- Pt2Sb (Cmc2_1): r2SCAN lightness (L*) 85, a* value -1, b* value 2, C*ab 2
- Sc5Ge3 (P6_3/mcm): r2SCAN lightness (L*) 76, a* value -1, b* value 4, C*ab 4
- Fe6CN (R-3): r2SCAN lightness (L*) 79, a* value 1, b* value 3, C*ab 3
- YPt3Zn2 (P6/mmm): r2SCAN lightness (L*) 80, a* value 1, b* value -6, C*ab 6